Calculated properties

the gas-phase ligand exchange Ga(CH3)3 + SiCl(CH3)3 → Ga(CH3)2Cl + Si(CH3)4 by transition-state theory with Eckart tunneling on PBE0-D3(BJ)//ωB97X-D3(BJ) (remark: not checked against measurements) => log10 k at 100 °C (high-pressure limit, k in cm³ molecule⁻¹ s⁻¹) -33.2, log10 k at 200 °C (high-pressure limit, k in cm³ molecule⁻¹ s⁻¹) -29.4, log10 k at 300 °C (high-pressure limit, k in cm³ molecule⁻¹ s⁻¹) -26.9, log10 k at 400 °C (high-pressure limit, k in cm³ molecule⁻¹ s⁻¹) -25.1
polar orthorhombic (Pca21) Hf<sub>0.5</sub>Zr<sub>0.5</sub>O<sub>2</sub> with Sr on 3.12% of the cation sites and Ta on 6.25% of the cation sites, stress-free, one quasi-random Zr15Hf14Ta2SrO64 cell, uniform polarization reversal with oxygen crossing the cation planes, through Pbcm by DFT-PBEsol (remark: the same calculation in r2SCAN+rVV10 missed its lab check; real films switch at far lower fields) => E<sub>c</sub> (intrinsic, max. path slope, forward) 16.8 MV/cm, intrinsic coercive field from max. dE/dP along the path, backward switching 17.6 MV/cm
Si<sub>2</sub>Cl<sub>6</sub> on hydroxylated wurtzite-phase ZnO(0001) carrying 5.6 μ-OH groups per nm², coverage 0.92 per nm², intact by ωB97M-V//r2SCAN+rVV10 (remark: not checked against measurements; the slab has an unscreened polarization field; at best metastable, as a reacted form is lower in r2SCAN+rVV10; a bond of the surface opens) => energy of adsorption, negative when adsorption is favorable -2.21 eV
thermal ALD of TaSi2 on Si-terminated TaSi2(10-12) from TaH3Cp2, then Si2H6, doses: 10 Pa for 2 s then 100 Pa for 10 s, with 5 s purges by a mean-field microkinetic model on rev-vdW-DF2 (worse than guessing on published processes) (remark: this model missed its lab check; the model has no sink for the precursor's carbon, so any that stays limits growth; saturation is unsure, as dense layers rebuild the surface; no growth of TaSi2, with solid SiC favoured; that may be false, as this functional puts deposition too far uphill) => net Si growth per cycle at 100 °C 0.00 atoms/nm², net Ta growth per cycle at 100 °C 0.00 atoms/nm², net Si growth per cycle at 200 °C 0.00 atoms/nm², net Ta growth per cycle at 200 °C 0.00 atoms/nm², net Si growth per cycle at 300 °C 0.00 atoms/nm², net Ta growth per cycle at 300 °C 0.00 atoms/nm²
amorphous InGaZnO4 with 6.9 OH per nm², surface O atom (bonded to 2 Ga, and to Sn of the adsorbate; 1.6 Å below the adsorbate-free surface's top heavy atom) beside the adsorbed product of the step O-Sn(NMe2)3* + H2O → O-Sn(NMe2)2(OH)* + HNMe2 (earlier: Sn(NMe2)4 binds at O-H and loses NMe2 as HNMe2), coverage 0.86 per nm² by r2SCAN on r2SCAN+rVV10 geometries (remark: one small patch, and a learned potential made the glass; the surface is metastable, as it has a lower form; the product may have lower forms) => O Bader charge (ground state) -1.29 e, Bader charge on core-ionised O, counting the hole's positive charge -0.79 e
F on O's site in amorphous In2O3, at an O site originally bonded to In at 2.10 Å, In at 2.18 Å, In at 2.21 Å, In at 2.22 Å by DFT-HSE06 (remark: a learned potential made the glass; not checked against measurements; one site in one model; one of its charges may have a lower form; in a larger cell the conduction band may take its electrons; includes a lasting rearrangement of the glass) => (-/+) thermodynamic transition level below the conduction band edge -1.17 eV
non-crystalline Ni<sub>36</sub>Al<sub>24</sub>N<sub>40</sub>, melt-quenched, begun with parallel moments by DFT-PBEsol (remark: some light atoms bonded to each other; its elements have begun to separate, so it may depend on the cell's size; not fully relaxed; a learned potential made the glass) => DOS(E<sub>F</sub>) 0.45 states/(eV atom)
Be atom occupying an Ta site in amorphous TaC, mean over sites by RPBE on r2SCAN geometries (remark: not checked against measurements; a learned potential made the glass; some hops don't start from their lowest state; only 2 sites gave a value; sites were chosen for an easy hop of the host's atom) => energy barrier for hopping into an adjacent Ta vacancy 0.27 eV
Ir interstitial in a-ZrO<sub>2</sub>, charge +1, Fermi level at mid-gap, mean over cells' lowest sites by r2SCAN+rVV10 on r2SCAN geometries (remark: not checked against measurements; a learned potential made the glass) => insertion energy relative to bulk Ir 2.33 eV, solution energy relative to a free Ir atom -5.24 eV
a (001) superlattice of perovskite BaTiO3 and BaSnO3, 1 and 1 cation planes in turn, stress-free, space group Amm2, pseudocubic axes a ≤ b, single domain at 0 K and fixed strain by DFT (LDA) (remark: the same calculation in r2SCAN+rVV10 missed its lab check) => smallest principal component of the static permittivity tensor 23.9, second-largest principal static dielectric constant 27.7, maximum principal static relative permittivity 31.5
gas-phase formation of Sc(CH<sub>3</sub>)<sub>3</sub> and Al(CH<sub>3</sub>)<sub>2</sub>Br from Sc(CH<sub>3</sub>)<sub>2</sub>Br and Al(CH<sub>3</sub>)<sub>3</sub> via ligand exchange by ωB97X-D3(BJ) => r(Sc–Br) of the reacting bond in the first reactant 2.47 Å, Sc-Br Mayer BO (reacting bond, reactant 1) 0.98, Hirshfeld partial charge on the Sc atom of the first reactant 0.74 e, R_Al–C (reacting bond in reactant 2) 1.96 Å, BO_Mayer(Al–C) of the reacting bond in reactant 2 1.05, Hirshfeld charge on Al in the second reactant 0.59 e
HfO<sub>2</sub> (amorphous) on WSe<sub>2</sub> (monolayer), O atom (bonded to 3 Hf at 1.99 to 2.18 Å; 3.2 Å from the defect's centre; 6.3 Å into the amorphous HfO2 from the other interface) at an O vacancy (charge +2; 6.4 Å into the amorphous HfO2 from the interface) in a stack by PBEsol ΔSCF on HSE06+D3(BJ) geometries (remark: atoms' shifts narrowly missed their lab check; one small model of the interface; includes a wider rearrangement of the stack; an unsure alignment; atoms move off their sites; the defect has rebonded away from its first site) => O 1s binding energy shift relative to the average inside the defect-free amorphous HfO<sub>2</sub> 0.47 eV, O 1s binding energy shift due to initial-state effects, relative to the line averaged over the interior of the amorphous HfO<sub>2</sub> before the defect is introduced 0.42 eV, final-state contribution to the O 1s core-level shift relative to the mean line inside defect-free amorphous HfO<sub>2</sub> 0.05 eV
reaction Pt(acac)2(g) + 6 NH3(g) → Pt(s) + 6 HCN(g) + 4 CO(g) + 13 H2(g), acac: acetylacetonate by ωB97M(2) with measured sublimation enthalpies (remark: the same calculation in ωB97M-V missed its lab check) => ΔH(298 K) of reaction 13.30 eV
fluorinated monoclinic HfO2(-111), with 18.3 F per nm², one impact of a neutral 50 eV Ar atom, incident at 75° from the normal, on a line that passes 0.66 Å from F 1.8 Å above the top and 1.29 Å from F 1.0 Å above the top, slab at 0 K by r2SCAN+rVV10 on r2SCAN geometries (remark: not checked against measurements; one trajectory, not a mean) => E(relaxed slab) + E(departed species at rest) − E(initial slab) − E(free projectile) 1.43 eV
W–O bond cleavage in WO<sub>2</sub>(OH)-OWO<sub>2</sub>OH (a cluster model of WO<sub>3</sub>) by NH<sub>3</sub> in aqueous solution, 3 further explicit waters, etchant at 1 mol/L, a path on which the metal first binds the new group by ωB97M-V/C-PCM//B3LYP-D4 (remark: this method missed its lab check; the change with temperature is unreliable; the metal has fewer neighbors than in many solids, so may react far more easily than its film; the metal may hold too few waters; ωB97M-V's barriers on metals are below measured ones; forms with a further bridge, which can be much lower, were left out) => log10 of the pseudo-first-order Eyring rate constant per bond in s⁻¹ at 80 °C and 1 mol/L etchant 5.1
β-ZrF<sub>4</sub>(100) plus one ZrF<sub>4</sub> formula unit, reaction Zr(OH)2* + 2 F* → ZrF2(OH)2(g) at the added Zr atom (originally bonded to 6 F), 1.54 nm² cell by rev-vdW-DF2//r2SCAN+rVV10 (remark: not checked against measurements) => desorption energy of the volatile etch product 1.85 eV